transition state of the gas-phase protolysis Ir(hfac)(CO)2 + HI → IrI(CO)2 + Hhfac, singlet path, step 1 of 2; Hhfac: hexafluoroacetylacetone (enol), hfac: hexafluoroacetylacetonate by ωB97X-D3(BJ) → H–O separation for the bond created by the reaction 2.66 angstrom, Mayer bond order of the new H–O bond made by the reaction 0.00
reactant complex of the gas-phase reaction Mo(MeCp)(CO)(NO) + SiF(OH)(OSiH3)2 → MoH(OSiF(OSiH3)2)(MeCp)(CO)(NO), singlet; second reactant: a molecular model of a silanol beside a fluoride; surface modeled: silica by ωB97X-D3(BJ) → length of the H–O bond that is cleaved in the reaction 0.96 angstrom, hydrogen-oxygen bond order from Mayer analysis for the bond that the reaction breaks 0.93, Mo–H separation for the bond created by the reaction 4.93 angstrom, Mayer bond order of the new Mo–H bond made by the reaction 0.00, Mo–O separation for the bond created by the reaction 4.38 angstrom, Mayer bond order of the new Mo–O bond made by the reaction 0.00
the gas-phase protolysis NiCp(NO) + CH3OH → Ni(CH3O)(NO) + CpH by ωB97X-D3(BJ) → length of the reacting H–O bond in the second reactant 0.96 angstrom, H–O Mayer bond order in the second reactant (reacting bond) 0.98
the product complex of the gas-phase silylation Rh(acac)(cod) + SiHCl3 → Rh(SiCl3)(cod) + Hacac, singlet; Hacac: acetylacetone (enol), acac: acetylacetonate, cod: 1,5-cyclooctadiene by ωB97X-D3(BJ) → H–O separation for the bond created by the reaction 0.99 angstrom, Mayer bond order of the new H–O bond made by the reaction 0.90
transition state of the gas-phase reaction MoCp2 + Si(OH)2(OSiH3)2 → MoH(OSi(OH)(OSiH3)2)Cp2, triplet path; second reactant: a molecular model of a geminal silanol; surface modeled: silica by ωB97X-D3(BJ) → d(H–O) of the breaking bond 1.60 angstrom, breaking-bond H-O MBO 0.11, interatomic distance R(Mo-H) of the incipient bond 1.69 angstrom, Mayer bond order (MBO) of the Mo–H bond being formed 0.69, interatomic distance R(Mo-O) of the incipient bond 2.83 angstrom, Mayer bond order (MBO) of the Mo–O bond being formed 0.17